Simulation summary

Calculations on AgInGeSe4 in I-4 with r2SCAN+rVV10 yield a Se c-axis RMS displacement at 298 K of 0.119 Å and a u_rms,⊥c(Se, 298 K) of 0.114 Å.
With r²SCAN, we obtain for Sc3GeS2 in Immm a Sc rms displacement from equilibrium along a, ⟨u_a²⟩^(1/2), at 298 K of 0.080 Å, a b-axis RMS displacement of Sc at 298 K of 0.079 Å, a Sc c-axis RMS displacement at 298 K of 0.080 Å, a Ge rms displacement from equilibrium along a, ⟨u_a²⟩^(1/2), at 298 K of 0.072 Å, a b-axis RMS displacement of Ge at 298 K of 0.068 Å and a Ge c-axis RMS displacement at 298 K of 0.070 Å.
With r²SCAN, we obtain for BaGa₂B₂O₇ in Cmcm a B rms displacement from equilibrium along a, ⟨u_a²⟩^(1/2), at 298 K of 0.076 Å, a b-axis RMS displacement of B at 298 K of 0.074 Å, a B c-axis RMS displacement at 298 K of 0.107 Å, an O rms displacement from equilibrium along a, ⟨u_a²⟩^(1/2), at 298 K of 0.081 Å, a b-axis RMS displacement of O at 298 K of 0.086 Å and an O c-axis RMS displacement at 298 K of 0.126 Å.
Calculations on Cd2SnSiP4 in I-4 with r²SCAN yield a P c-axis RMS displacement at 298 K of 0.095 Å and a u_rms,⊥c(P, 298 K) of 0.091 Å.
With r2SCAN+rVV10, we obtain for Sr₂HfS₄ in Pbam a Sr rms displacement from equilibrium along a, ⟨u_a²⟩^(1/2), at 298 K of 0.089 Å, a b-axis RMS displacement of Sr at 298 K of 0.117 Å, a Sr c-axis RMS displacement at 298 K of 0.083 Å, a Hf rms displacement from equilibrium along a, ⟨u_a²⟩^(1/2), at 298 K of 0.108 Å, a b-axis RMS displacement of Hf at 298 K of 0.085 Å and a Hf c-axis RMS displacement at 298 K of 0.111 Å.
Calculations on Cs₂Ba₂US₆ in C2/m with r2SCAN+rVV10 yield a U rms displacement from equilibrium along a, ⟨u_a²⟩^(1/2), at 298 K of 0.090 Å, a b-axis RMS displacement of U at 298 K of 0.090 Å, a U c-axis RMS displacement at 298 K of 0.107 Å, a S rms displacement from equilibrium along a, ⟨u_a²⟩^(1/2), at 298 K of 0.121 Å, a b-axis RMS displacement of S at 298 K of 0.124 Å and a S c-axis RMS displacement at 298 K of 0.129 Å.
With r2SCAN+rVV10, we obtain for Sb₄Se₃ in R-3m a Sb c-axis RMS displacement at 298 K of 0.167 Å, a u_rms,⊥c(Sb, 298 K) of 0.114 Å, a Se c-axis RMS displacement at 298 K of 0.133 Å and a u_rms,⊥c(Se, 298 K) of 0.103 Å.
Calculations on CaCuVTe₃ in P2₁/m with r2SCAN+rVV10 yield a V rms displacement from equilibrium along a, ⟨u_a²⟩^(1/2), at 298 K of 0.103 Å, a b-axis RMS displacement of V at 298 K of 0.119 Å, a V c-axis RMS displacement at 298 K of 0.113 Å, a Te rms displacement from equilibrium along a, ⟨u_a²⟩^(1/2), at 298 K of 0.112 Å, a b-axis RMS displacement of Te at 298 K of 0.107 Å and a Te c-axis RMS displacement at 298 K of 0.107 Å.
With r2SCAN+U, we obtain for MgScMoO₄ in Imma a Mo rms displacement from equilibrium along a, ⟨u_a²⟩^(1/2), at 298 K of 0.058 Å, a b-axis RMS displacement of Mo at 298 K of 0.064 Å, a Mo c-axis RMS displacement at 298 K of 0.058 Å, an O rms displacement from equilibrium along a, ⟨u_a²⟩^(1/2), at 298 K of 0.072 Å, a b-axis RMS displacement of O at 298 K of 0.072 Å and an O c-axis RMS displacement at 298 K of 0.072 Å.
With r²SCAN, we obtain for BaMgZnS₃ in Cmcm a Zn rms displacement from equilibrium along a, ⟨u_a²⟩^(1/2), at 298 K of 0.094 Å, a b-axis RMS displacement of Zn at 298 K of 0.100 Å, a Zn c-axis RMS displacement at 298 K of 0.100 Å, a S rms displacement from equilibrium along a, ⟨u_a²⟩^(1/2), at 298 K of 0.097 Å, a b-axis RMS displacement of S at 298 K of 0.100 Å and a S c-axis RMS displacement at 298 K of 0.097 Å.
Calculations on strontium germanate in P2₁2₁2₁ with r²SCAN yield an O rms displacement from equilibrium along a, ⟨u_a²⟩^(1/2), at 298 K of 0.104 Å, a b-axis RMS displacement of O at 298 K of 0.110 Å and an O c-axis RMS displacement at 298 K of 0.109 Å.
With r²SCAN, we obtain for Zn₃GaCr₈S₁₆ in R3m a S c-axis RMS displacement at 298 K of 0.077 Å and a u_rms,⊥c(S, 298 K) of 0.077 Å.
With r²SCAN, we obtain for GaSiO₃ in P-31m a Ga c-axis RMS displacement at 298 K of 0.058 Å, a u_rms,⊥c(Ga, 298 K) of 0.064 Å, a Si c-axis RMS displacement at 298 K of 0.067 Å, a u_rms,⊥c(Si, 298 K) of 0.051 Å, an O c-axis RMS displacement at 298 K of 0.074 Å and a u_rms,⊥c(O, 298 K) of 0.061 Å.
With r²SCAN, we obtain for Al2Ge2O7 in C2/c an Al rms displacement from equilibrium along a, ⟨u_a²⟩^(1/2), at 298 K of 0.068 Å, a b-axis RMS displacement of Al at 298 K of 0.062 Å, an Al c-axis RMS displacement at 298 K of 0.065 Å, a Ge rms displacement from equilibrium along a, ⟨u_a²⟩^(1/2), at 298 K of 0.066 Å, a b-axis RMS displacement of Ge at 298 K of 0.067 Å and a Ge c-axis RMS displacement at 298 K of 0.058 Å.
Calculations on BaZn(SeO₄)₂ in R-3 with r²SCAN yield an O c-axis RMS displacement at 298 K of 0.121 Å and a u_rms,⊥c(O, 298 K) of 0.104 Å.
With r²SCAN, we obtain for Rh2CoSn in I4/mmm a Rh c-axis RMS displacement at 298 K of 0.079 Å, a u_rms,⊥c(Rh, 298 K) of 0.069 Å, a Co c-axis RMS displacement at 298 K of 0.076 Å, a u_rms,⊥c(Co, 298 K) of 0.074 Å, a Sn c-axis RMS displacement at 298 K of 0.070 Å and a u_rms,⊥c(Sn, 298 K) of 0.070 Å.